- Ag23PbTcSb7O32 [C2]: r2SCAN density 7.68 g/cm³, energy above competing phases 44 meV/atom, cohesive energy 3.66 eV/atom
- FeAl [P4/mmm]: r2SCAN density 5.44 g/cm³, cohesive energy 4.33 eV/atom, states at Fermi level 0.501 per eV per atom [experimental value: FeAl (Pm-3m): density = 5.56 g/cm³]
- Ta3SbSe3 [P63/m]: r2SCAN+rVV10 density 9.43 g/cm³, energy above competing phases 96 meV/atom, cohesive energy 5.73 eV/atom, states at Fermi level 0.41 per eV per atom
- AlVO4 [Cmcm]: r2SCAN density 3.65 g/cm³, energy above competing phases 21 meV/atom, cohesive energy 6.11 eV/atom
- MgRe2N4 [Pnnm]: r2SCAN density 10.06 g/cm³, cohesive energy 5.63 eV/atom
- Co5Al3 [P4/mmm]: r2SCAN density 6.85 g/cm³, energy above competing phases 40 meV/atom, cohesive energy 4.65 eV/atom, states at Fermi level 0.33 per eV per atom
- rock-salt YbS: r2SCAN+rVV10 density 8.08 g/cm³, cohesive energy 5.17 eV/atom, states at Fermi level 0.524 per eV per atom [experimental value: density = 7.38 g/cm³, cohesive energy = 199.4 kcal/mol (mass spectrometry)]
- MgHgSeS [R3m]: r2SCAN+rVV10 density 5.44 g/cm³, energy above competing phases 99 meV/atom, cohesive energy 2.96 eV/atom
- La6AuTe5 [P-3m1]: r2SCAN+D4 density 6.92 g/cm³, energy above competing phases 27 meV/atom, states at Fermi level 0.64 per eV per atom
- ScTi2O5 [Cc]: r2SCAN+U density 4.07 g/cm³, energy above competing phases 18 meV/atom
- CsTh2Zr3N6 [P-3m1]: r2SCAN+rVV10 density 8.60 g/cm³, energy above competing phases 158 meV/atom, cohesive energy 6.66 eV/atom, states at Fermi level 0.26 per eV per atom
- GaV5F24 [P-1]: r2SCAN+rVV10 density 3.57 g/cm³, energy above competing phases 49 meV/atom, cohesive energy 4.65 eV/atom
- ScIn2O2 [R-3m]: r2SCAN density 6.12 g/cm³, energy above competing phases 208 meV/atom, cohesive energy 4.93 eV/atom, states at Fermi level 0.15 per eV per atom
- YPd5Hg2 [I4/mmm]: r2SCAN density 12.16 g/cm³, energy above competing phases 31 meV/atom, cohesive energy 3.72 eV/atom, states at Fermi level 0.41 per eV per atom
- Hg2AuAlS4 [I-42m]: r2SCAN density 6.71 g/cm³, cohesive energy 2.91 eV/atom
- GaZr2SiTe2 [P-4m2]: r2SCAN density 6.30 g/cm³, energy above competing phases 60 meV/atom, cohesive energy 4.73 eV/atom, states at Fermi level 0.24 per eV per atom